Simulation summary

Within r2SCAN on r2SCAN+rVV10 geometries, a surface N atom (bonded to H and Si, and to Hf of the adsorbate; 0.8 Å below the adsorbate-free surface's top heavy atom) beside the adsorbed product of the step N-H* + Hf(NMe2)4 → N-Hf(NMe2)3* + HNMe2 on amorphous Si3N4 slab terminated by NH2 (4.3 nm⁻²) and NH (4.3 nm⁻²) (coverage 0.86 per nm²) (remark: one small patch, and a learned potential made the glass; the surface is metastable, as it has a lower form; the product may have lower forms) is found to have a Bader charge of N (ground state) of -1.77 e and a Bader charge of N (with the core hole, counting its charge) of -1.47 e.
Within transition-state theory on HSE06-D3(BJ)//r2SCAN+rVV10, the reaction O-H* + Hf(NMe2)4 → O-Hf(NMe2)3* + HNMe2 (Hf(NMe2)4 = tetrakis(dimethylamido)hafnium) at a full inhibitor layer of aniline (bound by aniline + OH* → C6H6N* + H2O; 2.7 per nm²) on amorphous TiO2 with 4.1 OH per nm² (1.46 nm² cell, gas at 10 Pa) (remark: not checked against measurements; a surface atom is drawn up, over an unknown barrier; one patch of a glass that a learned potential made; with estimated vibrations) is found to have a log10 of the reverse rate constant in s⁻¹ (250 °C) of 4.8, a Arrhenius activation energy of desorption of the gaseous product (250 °C) of 1.40 eV and a log10 of the rate constant of desorption of the gaseous product in s⁻¹ (250 °C) of 4.5.
Interstitial W in NiSi [Pnma] was studied in optB86b-vdW on r2SCAN geometries (remark: not checked against measurements; it pushes an atom of Ni off its site), where its solution energy (against bulk W) equals 2.53 eV.
an isolated neutral P–W atom pair (lowest electronic state found, the interaction energy over the bare nuclei's repulsion) was studied in scalar-relativistic r2SCAN (remark: not checked against measurements), where its screening function (0.6 Å apart) equals 0.0318, its screening function (0.7 Å apart) equals 0.0219 and its screening function (0.8 Å apart) equals 0.0154.
Mo((CH3)3CN)2(CH3NCH2)(N(CH3)2) adsorbed on Mo(321) was studied in rev-vdW-DF2 (remark: some starts fell apart, so it may be short-lived), where its C-C bond length within the adsorbate equals 1.54 Å and its C-H bond length within the adsorbate equals 1.14 Å.
Within HSE06 on r2SCAN geometries, interstitially incorporated Ag in amorphous SiO2 (Fermi level at mid-gap) (remark: not checked against measurements; a learned potential made the glass) is found to have a most stable charge state of 1 e.
Within HSE06 on r2SCAN geometries, an O atom (neighbours Ga at 1.90 Å (which has 4 O), In at 2.12 Å (5 O), In at 2.30 Å (5 O), In at 2.59 Å (6 O); 3.93 Å from the defect) at an O vacancy (charge +2; the missing O was bonded to 1 In, 1 Ga and 1 Zn; nearest metals In at 2.2 Å, Ga at 2.4 Å, Zn at 2.7 Å, Zn at 2.8 Å and In at 3.2 Å) in amorphous InGaZnO4 (remark: such values missed their lab check; a learned potential made the glass; the sign means little, as η is near 1) is found to have a quadrupole coupling C_Q of ¹⁷O of 3.69 MHz and a field-gradient asymmetry η of 0.83.
The O(i)-H(i) associate in quartz (SiO2) [P3221, trigonal] (in its lowest form at each charge) was studied in HSE06 (remark: the supercell may bias an open shell's anisotropy; not checked against measurements), where its transition level above the valence band top at a hydrostatic volume change of -1.5% (0/-1) equals 2.772 eV, its transition level above the valence band top at a hydrostatic volume change of +1.5% (0/-1) equals 2.772 eV, its transition level above the valence band top at -2% biaxial strain in the (001) plane (0/-1) equals 2.726 eV, its transition level above the valence band top at +2% biaxial strain in the (001) plane (0/-1) equals 2.834 eV, its transition level above the valence band top at -1% strain under uniaxial stress along [100] in the most favourable orientation (0/-1) equals 2.738 eV and its transition level above the valence band top at +1% strain under uniaxial stress along [100] in the most favourable orientation (0/-1) equals 2.763 eV.
the (10-10)-plane 180° domain wall of wz-Al0.926Sc0.037Y0.037N (the zigzag inversion boundary IDB*, one random arrangement of 216 sites) was studied in HSE06 on r2SCAN+rVV10 geometries (remark: not checked against measurements), where its wall energy equals 209 mJ/m² and its mean barrier for the wall to move one step, held flat equals 518 mJ/m².
Within a mean-field microkinetic model on r2SCAN+rVV10//rev-vdW-DF2 (worse than guessing on published processes), Ni(iPr-DAD)2/SiH4 thermal ALD of NiSi2 on Si-terminated NiSi2(111) (doses: 10 Pa for 2 s then 100 Pa for 10 s, with 5 s purges, iPr-dad: 1,4-diisopropyl-1,4-diazabutadiene) (remark: this model missed its lab check; growth from the precursor alone may be false; the model has no sink for the precursor's carbon, so any that stays limits growth; no growth of NiSi2; that may be false, as this functional puts deposition too far uphill) is found to have a net Ni growth per cycle (100 °C) of 0.00 atoms/nm² and a net Si growth per cycle (100 °C) of 0.00 atoms/nm².
BaNi2P4 [I4/mmm, tetragonal] (r2SCAN structure) was studied in HSE06 + Boltzmann transport with a constant mean free path (remark: the same calculation in r2SCAN missed its lab check), where its apparent carrier density from the size of the mean Hall coefficient at 295 K equals 0.776 ×10²² cm⁻³ and its Hall mobility at 295 K per nm of mean free path equals 3.68 cm²/(V s).
F trapped at a vacancy of Si in TaSi2 [P6222] (F next to 1 Si and 1 Ta) was studied in r2SCAN+rVV10 on rescaled r2SCAN geometries (remark: not checked against measurements), where its binding energy of interstitial F to the vacancy (positive if they attract, without zero-point energy) equals 2.81 eV and its binding energy of interstitial F to the vacancy (positive if they attract, with zero-point energy from r2SCAN) equals 2.83 eV.
Within B3LYP-D4/C-PCM, the intermediate in the aqueous cleavage of the Si-O bond of Si(OH)2(O⁻)-OSiH3 (a cluster model of SiO2 in an alkali) by HF2⁻ (3 further explicit waters, etchant at 1 mol/L, associative path; at this point: adduct) (remark: continuum solvation is poor at so high a charge) is found to have a Si-O distance (bond to the leaving group) of 1.777 Å, a Si-F distance (new bond) of 1.734 Å and an angle between the new bond and the bond to the leaving group of 178 degrees.
A Ga atom (bonded to 4 O at 1.80 to 1.93 Å) in a-Ga2O3 (defect-free, quenched sample 1) was studied in r2SCAN with semicore states (remark: such values missed their lab check; a learned potential made the glass), where its quadrupole coupling C_Q of ⁷¹Ga equals -18.6 MHz.
Within r²SCAN, a suspended (110)-oriented film, 0.99 nm in thickness, of CuAl2 [I4/mcm, tetragonal] (9 atomic layers, both faces Al-terminated and cut 1.35 Å above the next Al layer, with 4.9 H atoms/nm² adsorbed in an ordered layer on the top face, 300 K, current along [1-1-1]) (remark: not checked against measurements) is found to have a ballistic conductance per width (Fermi level shifted by -0.2 eV) of 8.87 G₀/nm, a ballistic conductance per width (Fermi level shifted by -0.1 eV) of 8.94 G₀/nm, a ballistic conductance per width (Fermi level shifted by +0.1 eV) of 6.84 G₀/nm and a ballistic conductance per width (Fermi level shifted by +0.2 eV) of 5.86 G₀/nm.
the gas-phase reaction Ge(NEt2)4 + NH3 → Ge(NH2)(NEt2)3 + HNEt2 was studied in transition-state theory on ωB97M(2)//PBE0-D3(BJ) (remark: not checked against measurements; the barrier from the reactants' complex may be much higher), where its log10 of the rate per molecule in s⁻¹ under 100 Pa of the co-reactant (200 °C) equals -15.0, its log10 of the rate per molecule in s⁻¹ under 100 Pa of the co-reactant (300 °C) equals -12.0 and its log10 of the rate per molecule in s⁻¹ under 100 Pa of the co-reactant (400 °C) equals -9.9.